First-principles data

Formula	Case	Functional	Remark	Reaction energy for separately adsorbed reactants and products [eV]
reaction Ru(CH2CHCHCH2)(PhEt)* → Ru(cyclo[C(CH2CH2)CHCHCHCHCH])(CH2CHCHCH2)* + H* on Ru(10-15)	PhEt: ethylbenzene	optB88-vdW//rev-vdW-DF2	this method puts whole depositions too far uphill; a bond is so stretched that an adsorbate may be little more than its pieces	-1.26